Simulation summary

zinc-blende indium antimonide (F-43m), I-on-Sb substitution (I_Sb) by r²SCAN+rVV10 → Bader charge on I for defect charge state q = +2 -0.50 e
inward diffusion of F at the Mo(111) surface, 1.9 F atoms/nm², from its most stable site on the surface to that up to 2.15 Å deep by RPBE on rescaled rev-vdW-DF2 geometries (remark: not checked against measurements) → overall electronic energy barrier (w/o ZPVE) 5.80 eV
HfO2 (Pca21), Y on Hf's site, charge +1, spin 1, about C1 symmetry, nucleus: O with 3 Hf at 2.13 to 2.27 Å and 1 O at 2.33 Å, with the most spin by HSE06 (remark: a lower, rearranged state exists; the defect's images may have set the spin's place; the electron may be partly the host's own) → smallest-magnitude principal value of the ¹⁷O hyperfine tensor 16.9 MHz, intermediate-magnitude principal value of the ¹⁷O hyperfine tensor 19.1 MHz, largest-magnitude principal value of the ¹⁷O hyperfine tensor -118 MHz, A_iso^core(¹⁷O) 39.6 MHz
amorphous In-Ga-Zn oxide (In:Ga:Zn = 2:1:2), O atom (neighbours Ga at 1.83 Å (which has 4 O), Zn at 1.97 Å (3 O), In at 2.13 Å (4 O); 2.75 Å from the defect) at an O vacancy (charge 0; the missing O was bonded to 2 In and 1 Zn; nearest metals In at 1.7 Å, In at 1.9 Å, Zn at 2.0 Å, Zn at 2.9 Å and Ga at 3.6 Å) by r2SCAN (remark: such values missed their lab check; a learned potential made the glass; the sign means little, as η is near 1) → oxygen-17 quadrupolar coupling C_Q -5.05 MHz, quadrupolar asymmetry 0.92
the gas-phase ligand exchange CoCl2 + Si2H6 → CoHCl + SiH3SiH2Cl by CCSD(T)//ωB97X-D3(BJ) (remark: not checked against measurements; the saddle lies below the separated products; its basis overbinds saddles with such heavy atoms, so the barrier is probably too low) → enthalpy of activation at 298 K relative to the separated reactants on the quartet path 46.6 kJ mol⁻¹
gaseous Os(OH)3, name: trihydroxoosmium by binary-encounter-Bethe (BEB) theory on G0W0 levels//ωB97X-D3(BJ) (remark: not checked against measurements) → Maxwellian-averaged ionization rate coefficient at an electron temperature of 2 eV 7.2e-16 m³/s, Maxwellian-averaged ionization rate coefficient at an electron temperature of 3 eV 4.2e-15 m³/s, Maxwellian-averaged ionization rate coefficient at an electron temperature of 5 eV 2.2e-14 m³/s, Maxwellian-averaged ionization rate coefficient at an electron temperature of 10 eV 9.7e-14 m³/s
gas-phase ligand-exchange reaction MoH3Cl + AlH3 → MoH4 + AlH2Cl by CCSD(T)//ωB97X-D3(BJ) (remark: not checked against measurements) → molar reaction enthalpy Δ_rH at T = 298 K -1.6 kJ mol⁻¹
wurtzite gallium nitride (P6_3mc), defect pair of a Li-on-Ga substitution and a Mn-on-Ga substitution (Li_Ga–Mn_Ga), charge -2, spin 2, about Cs symmetry, nucleus: Ga with 4 N at 1.92 to 1.96 Å, 3.2 Å from the atom with the most spin, mean of 2 alike by HSE06 (remark: the isotropic part lacks core polarization) → isotropic hyperfine parameter a(⁶⁹Ga) 10.9 MHz, b(⁶⁹Ga) (axial hf term, A∥ = a + 2b) 0.76 MHz